Calculated properties

## SrCaSnO4 [Pmc21]
evGW0@r2SCAN results
theoretical band gap: 4.70 eV

## HfMoSn2S8 [C2/m], at 0.5 GPa
HSE03 results
theoretical band gap: 0.00 eV

## BaHN [I4mm]
AM05 results
theoretical band gap: 1.60 eV

## AgAlTe2 [Pmn21], biaxially strained by -0.8% in the (100) plane
r2SCAN results
theoretical band gap: 0.34 eV
measured: unstrained AgAlTe2 (chalcopyrite, I-42d): band gap 2.27 eV (300 K)

## ordered Mg0.5Zn0.5O [P-4m2], biaxially strained by -1% in the (001) plane
B3LYP results
theoretical band gap: 3.86 eV
measured: Mg0.5Zn0.5O (alloy): band gap 4.5 eV (film, metastable solid solution)

## CaMgSe2 [P4/mmm], -1.5% biaxial strain in the (100) plane, other dimensions held
optB88-vdW results
theoretical band gap: 1.40 eV

## BaCaHg2Al2 [P-3m1]
HSE06 results
theoretical band gap: 0.00 eV

## SnGe2SiO8 [P-4]
HSE06 results
theoretical band gap: 5.24 eV